First-principles data

compound  space group  system  theory  remark  work function [eV]
VP4 (vanadium tetraphosphide)  C2/c, no. 15  (001) surface plane, thickness t = 10.8 Å  r²SCAN+rVV10  -  5.12
TiTaMn  -  (110) film, around 11 Å in thickness  OFR2  -  4.46
Rh2Pt  I4/mmm, no. 139  (100) surface plane, thickness t = 9.5 Å  v2-sregTM  -  4.85
YScAsTe  R3m  (11-20) surface, 6.0 Å film  r2SCAN  -  3.47
Ni2MoGe3  Pmc2_1, no. 26  (110) surface plane, thickness t = 9.8 Å  PBEsol  -  4.64
ScFe6Ge4  R-3m, no. 166  (0001) surface plane, thickness t = 6.5 Å  PBEsol  not the ground state  4.91
Hf3SiC  Cmcm, no. 63  (110) surface plane, thickness t = 9.7 Å  BEEF-vdW  -  3.79
Sr2PtI  P2_1/m, no. 11  (001) surface plane, thickness t = 9.0 Å  PBEsol  -  3.10